[PBEsol+U] Al3Cu2Lu (space group P6/mmm, no. 191): density of states within about 0.2 eV of the Fermi energy = 0.269 states/eV per atom
[GGA-PBEsol] In2CoAu2Ag (space group P3m1, no. 156): mean atomic volume = 16.9 Å³/atom
[GGA-PBEsol] RuMnHf4 (space group Pmmn, no. 59): mean atomic volume = 17.6 Å³/atom
[HSE] AuZnRbTe2 (space group Cmme, no. 67): longest Au–X distance (X = first-shell neighbor) = 2.593 angstrom
[PET-MAD-S 1.6 (machine-learned potential)] ZrHf3C2 (space group R-3m, no. 166): GH = 65.82 GPa, VRH-averaged elastic modulus E = 163.6 GPa, C11 = 259.3 GPa, C12 = 48.93 GPa, C13 = 35.21 GPa, C33 = 205.3 GPa
[PET-OMat-S+D3(BJ) (machine-learned potential)] BiTe2I4 (space group P-1): mean atomic volume = 41.7 Å³/atom
[GGA-PBEsol] CrCoPr2O6 (space group R-3, no. 148): mean atomic volume = 10.8 Å³/atom
[LDA] Co2MnCrZr2 (space group Cmcm, no. 63), +3% biaxial strain in the (100) plane: density of states within about 0.4 eV of the Fermi energy = 1.367 states/eV per atom, degree of spin polarisation around EF = -6.72 %, largest local spin magnetic moment μ_spin = 1.274 Bohr magnetons
[GGA-PBEsol] Nb3VSi2Sn2 (space group P-6m2, no. 187) (remark: without LO-TO splitting): highest Γ-point phonon frequency = 432 1/cm
[HSE] Mg8SeTe7 (space group Pmm2, no. 25): mean atomic volume = 32.7 Å³/atom
[MVS] Al5Ga3PAs7 (space group R3m, no. 160), at 4.5 GPa: mh* (harmonic average over directions) = 0.357 mₑ
[rVV10] C10H16N2O3Se4 (space group C2/c): calculated direct gap Eg,dir = 2.365 eV